* bare Cu2O(111), reaction ZnEt2 → ZnEt* + Et* (dissociative adsorption), in-plane supercell area of 1.24 nm²: r²SCAN+rVV10 (remark: the reference surface relaxed to a lower form) TS bond length of the new Zn-O bond 2.08 Å, TS bond length of the new C-Cu bond 2.00 Å, TS bond length of the scissile Zn-C bond 2.15 Å, lower limit for the imaginary reaction-coordinate frequency of the activated complex 464 1/cm